[r2SCAN on r2SCAN+rVV10 geometries] Al2O3 in non-crystalline form, reaction Al-O + H2O → Al-OH + H-O of one molecule with one Al-O bond, representative scissile bond of 1.95 Å, attacked Al center 5-fold coordinated by O, departing O 3-fold by Al, angled 98° and 121° from that bond (remark: the same calculation in r2SCAN+rVV10 missed its lab check on reaction energies; a learned potential made the glass; other bonds change too; the search is unsure in glasses with a metal; includes a lasting rearrangement of the glass): overall reaction energy from the free gas molecule and guest-free glass to the product (negative if downhill) = 1.09 eV
[transition-state theory on HSE06-D3(BJ)//r2SCAN+rVV10] Si(111), with one F on each top Si atom, etch step (*Si)3SiF + H2O(g) → (*Si)3Si(OH) + HF(g) (H2O replacing F), 1.15 nm² cell (remark: r2SCAN+rVV10 missed its lab check on barriers): common logarithm of the rate in s⁻¹ per empty site for crossing the barrier from the gas at 1 Torr and 25 °C = -10.5, common logarithm of the rate in s⁻¹ per empty site for crossing the barrier from the gas at 1 Torr and 250 °C = -5.2, common logarithm of the rate in s⁻¹ per empty site for crossing the barrier from the gas at 1 Torr and 600 °C = -2.2, common logarithm of the rate coefficient in s⁻¹ for crossing the barrier from the adsorbed state at 25 °C = -3.0
[CCSD(T)//ωB97X-D3(BJ)] reaction AlFCl2(g) + e⁻ → AlFCl⁺(g) + Cl(g) + 2e⁻ (remark: not checked against measurements): thermochemical threshold Eth(0 K) = 13.17 eV
[DD-RSH-CAM] triclinic HZO (HfZrO4) (space group No. 2), zinc dopant on a zirconium site (ZnZr), chemically ordered alloy (remark: this charge state isn't settled): minimum Zn–O interatomic distance in charge state 0 = 2.00 Å, displacement of Zn from the lattice site in charge state 0 = 0.31 Å, minimum Zn–O interatomic distance in charge state -2 = 2.00 Å, displacement of Zn from the lattice site in charge state -2 = 0.13 Å